First-principles data

1. Be₂SnGeP₄ (I4̄), (100) surface plane, 7.9 Å film: PBEsol work function 5.06 eV
2. Sr₂PtZn (P2₁/m), (100) surface plane, 17.3 Å film: HISS work function 2.96 eV
3. Y₆C₂NTe₃ (C2/m), (010) surface plane, 16.9 Å film: HSE06 work function 3.07 eV
4. RhPt (R-3m), (10-11) surface, 7.0 Å film: r2SCAN work function 5.38 eV